| Compound | System | Method | Remark | ω_max(Γ) [cm-1] |
|---|---|---|---|---|
| MgZnPI | free-standing 2D crystal | DFT-LDA | without LO-TO splitting | 436 |
| tungsten vanadium sulfide WVS₄ | free-standing 2D crystal | DFT (PBE) | without LO-TO splitting | 412 |